Calculations on an O atom (bonded to 3 In and 1 Zn; 2.78 Å from the defect) at an O vacancy holding one H (charge -1; as H on metal; the missing O was bonded to 3 In and 1 Ga; nearest metals Ga at 1.5 Å, Zn at 1.9 Å, Ga at 2.2 Å, Zn at 3.2 Å and Ga at 3.3 Å) in amorphous form of InGaZnO$_4$ with LAK on r2SCAN geometries (remark: such values missed their lab check; a learned potential made the glass; metals trap two of the electrons, and in HSE06 such forms are almost never as stable as charge +1) yield a ¹⁷O NMR quadrupolar coupling parameter C_Q of 1.26 MHz.